First-principles data

With B3LYP-D4/C-PCM with 12 explicit outer waters, we obtain for Mo(OH)2(H2O)4⁺ (aq) (geometry: octahedral, multiplicity: 4) an average Mo–O distance to the hydroxo ligands of 2.077 angstrom, a mean Mo–O(H2O) bond length of 2.179 angstrom, a mean count of donated hydrogen bonds to outer-sphere water of 9.3 and a mean count of accepted hydrogen bonds from outer-sphere water of 5.7.